DFT results

We ran HSE06+BSE on BaGeAs2O8 (No. 12) ((001) biaxial strain, ε = -1.6%) and found that its Eb (lowest direct exciton) is 0.744 eV, its lowest dipole-allowed exciton energy is 4.377 eV, its reflectance at 589 nm is 9.321 % and its refractive index at 589 nm is 1.879.